We ran r2SCAN+rVV10 on glassy ZrHfOx (Zr:Hf = 86:14) (remark: a learned potential made the glass) and found that its density is 6.056 g/cm³, its Young's modulus is 142 GPa, its mean coordination of the cations is 6.53, its mean bond length is 2.129 Å and its formation energy is -3.67 eV/atom. We ran r2SCAN with HSE06's shift on glassy silicon boron oxynitride (B/(Si+B) = 0.46, N/(N+O) = 0.25) (remark: a learned potential made the glass) and found that its theoretical Tauc gap is 5.56 eV and its refractive index at 633 nm is 1.564. When glassy hafnium oxynitride (N/(N+O) = 0.31) is calculated with r²SCAN (remark: a learned potential made the glass), the static dielectric constant is 22.4. We ran r2SCAN with HSE06's shift on glassy Ge₀.₁₄As₀.₀₅Sb₀.₂₃S₀.₅₈ (remark: a learned potential made the glass) and found that its refractive index at 1550 nm is 2.566. When glassy silicon aluminum oxynitride (Al/(Si+Al) = 0.27, N/(N+O) = 0.35) is calculated with r2SCAN+rVV10 (remark: a learned potential made the glass), the density is 2.826 g/cm³, the Young's modulus is 152 GPa, the mean coordination of the cations is 4.05, the mean bond length is 1.720 Å and the formation energy is -2.26 eV/atom. We ran r2SCAN with HSE06's shift on amorphous Si50Y32Al18 oxide (remark: a learned potential made the glass) and found that its theoretical Tauc gap is 6.40 eV and its refractive index at 633 nm is 1.692. When glassy Ge₀.₄₈Te₀.₃₆Se₀.₁₆ is calculated with r²SCAN (remark: a learned potential made the glass), the static dielectric constant is 30.0. We ran r²SCAN on glassy Ge₀.₂₅As₀.₁₅Te₀.₆ (remark: a learned potential made the glass) and found that its static dielectric constant is 22.5. We ran r²SCAN on glassy Ge₀.₆Zn₀.₄O₁.₆ (remark: a learned potential made the glass) and found that its static dielectric constant is 9.80. When glassy Sn₀.₇₆Zn₀.₂₄Ox is calculated with r²SCAN (remark: a learned potential made the glass), the static dielectric constant is 14.9. We ran r2SCAN+rVV10 on amorphous Ge44Se33S23 (remark: a learned potential made the glass) and found that its density is 4.118 g/cm³, its Young's modulus is 27.5 GPa, its mean coordination is 2.85, its mean bond length is 2.390 Å and its formation energy is -0.179 eV/atom. When glassy Y₀.₃₇Al₀.₃₆Hf₀.₂₇O₁.₆₃₅ is calculated with r²SCAN (remark: a learned potential made the glass), the static dielectric constant is 13.7. When glassy Ge–Se–S (20 at.% Ge, 40 at.% Se and 40 at.% S) is calculated with r²SCAN (remark: a learned potential made the glass), the static dielectric constant is 6.09. When glassy Ge₀.₁₇Sb₀.₂₇Te₀.₅Se₀.₀₆ is calculated with r2SCAN+rVV10 (remark: a learned potential made the glass), the density is 5.618 g/cm³, the Young's modulus is 21.2 GPa, the mean coordination is 2.71, the mean bond length is 2.782 Å and the formation energy is 0.00226 eV/atom. We ran r2SCAN+rVV10 on glassy Ta₀.₅Te₀.₅O₂.₂₅ (remark: a learned potential made the glass) and found that its density is 6.567 g/cm³, its Young's modulus is 75.1 GPa, its mean coordination of the cations is 4.86, its mean bond length is 1.956 Å and its formation energy is -2.14 eV/atom. We ran r2SCAN+rVV10 on glassy hafnium lanthanum oxynitride (La/(Hf+La) = 0.4, N/(N+O) = 0.17) (remark: a learned potential made the glass) and found that its density is 8.245 g/cm³, its Young's modulus is 115 GPa, its mean coordination of the cations is 6.35, its mean bond length is 2.286 Å and its formation energy is -3.38 eV/atom.